Calculated properties

formula & symmetry & functional & result \\
\hline
Si2GeO6 & Cm & r2SCAN meta-GGA & G$_{VRH}$ 138.5 GPa; polycrystalline Young's modulus (Hill) 347.6 GPa; alloy formation enthalpy from the C2/m parent compounds GeO$_2$ and SiO$_2$ 25.03 meV/atom; Hill-averaged Poisson ratio 0.255; speed of sound (longitudinal, polycrystalline) 9.381 km/s; speed of sound (shear waves, polycrystal) 5.383 km/s \\
AgCuAl$_2$S$_4$ & I$\bar{4}$2m, #121 & PET-MAD-S 1.6+D3(BJ) (machine-learned potential) & G$_{VRH}$ 25.76 GPa; polycrystalline Young's modulus (Hill) 69.68 GPa; elastic modulus C$_{11}$ 98.41 GPa; elastic modulus C$_{12}$ 70.16 GPa; elastic modulus C$_{13}$ 66.90 GPa; elastic modulus C$_{33}$ 104.5 GPa \\